Crystal & Space group & Functional & Volume [Å³/atom] \\
\hline
tetragonal Al3PAs2 & I-4m2 & SevenNet-0+D3(BJ) (machine-learned potential) & 21.9 \\